First-principles data

With HSE06, we obtain for F6GeSn (P312, no. 149) a computed Eg of 4.58 eV.
Calculations on CuSb (P2_1/m, no. 11) with r²SCAN yield a computed Eg of 0.00 eV.